Calculated properties

We ran r²SCAN+rVV10 with HSE06 band edges on the Li_Sr defect in Sr3Te2S (I4/mmm) (Wyck. 2a, frac. coords. 0 0 0) (remark: further charges may be stable) and found that its no. of unpaired electrons for defect charge 0 is 1 and its no. of unpaired electrons for defect charge -1 is 0.00. We ran r²SCAN+rVV10 with HSE06 band edges on the V_Si defect in Cu2HgSiTe3S (Cm) and found that its no. of unpaired electrons for defect charge +2 is 0.00, its no. of unpaired electrons for defect charge 0 is 0.00, its no. of unpaired electrons for defect charge -2 is 0.00 and its no. of unpaired electrons for defect charge -3 is 1. When the V_Sr defect in strontium calcium fluoride SrCaF4 (R-3m) is calculated with r²SCAN with HSE06 band edges (remark: further charges may be stable), the no. of unpaired electrons for defect charge +1 is 1, the no. of unpaired electrons for defect charge 0 is 0.00, the no. of unpaired electrons for defect charge -1 is 1 and the no. of unpaired electrons for defect charge -2 is 0.00. We ran r²SCAN with HSE06 band edges on interstitial H in CaBi6V4O20 (P-1) and found that its no. of unpaired electrons for defect charge +1 is 0.00, its no. of unpaired electrons for defect charge 0 is 1 and its no. of unpaired electrons for defect charge -1 is 0.00. We ran r²SCAN with HSE06 band edges on Al vacancy in Al2S3 (I41/amd) (site 8e at 0 0.25 0.2) (remark: further charges may be stable) and found that its no. of unpaired electrons for defect charge +3 is 0.00, its no. of unpaired electrons for defect charge +1 is 0.00, its no. of unpaired electrons for defect charge -2 is 1 and its no. of unpaired electrons for defect charge -3 is 0.00. We ran r²SCAN with HSE06 band edges on the Li_Mg defect in silver magnesium indium sulfide AgMg2InS4 (I-42m) (remark: further charges may be stable) and found that its no. of unpaired electrons for defect charge 0 is 1 and its no. of unpaired electrons for defect charge -1 is 0.00. We ran r²SCAN with HSE06 band edges on interstitial Au in diamond cubic Si (Fd-3m) and found that its no. of unpaired electrons for defect charge +1 is 0.00 and its no. of unpaired electrons for defect charge 0 is 1. We ran r²SCAN with HSE06 band edges on Cr on Ga's site in La2GaN3 (C2/c) (remark: further charges may be stable) and found that its no. of unpaired electrons for defect charge +3 is 0.00, its no. of unpaired electrons for defect charge +2 is 1, its no. of unpaired electrons for defect charge +1 is 2, its no. of unpaired electrons for defect charge 0 is 3, its no. of unpaired electrons for defect charge -2 is 5 and its no. of unpaired electrons for defect charge -3 is 4. When the Nb_Hf defect in silver hafnium fluoride Ag2HfF6 (P-62m) is calculated with r²SCAN with HSE06 band edges (remark: further charges may be stable), the no. of unpaired electrons for defect charge +1 is 0.00 and the no. of unpaired electrons for defect charge 0 is 1. When the V_O defect in barium strontium oxide BaSrO2 (R-3m) is calculated with r²SCAN with HSE06 band edges (remark: further charges may be stable), the no. of unpaired electrons for defect charge +2 is 0.00 and the no. of unpaired electrons for defect charge +1 is 1. When the Bi_i defect in tetragonal scheelite BiVO4 (I41/a) is calculated with r²SCAN with HSE06 band edges, the no. of unpaired electrons for defect charge +3 is 0.00, the no. of unpaired electrons for defect charge +2 is 1 and the no. of unpaired electrons for defect charge +1 is 0.00. When the Fe_Cu defect in potassium bismuth copper sulfide KBi2CuS4 (Cmc21) is calculated with r²SCAN with HSE06 band edges (remark: further charges may be stable), the no. of unpaired electrons for defect charge +2 is 5, the no. of unpaired electrons for defect charge +1 is 4 and the no. of unpaired electrons for defect charge 0 is 3.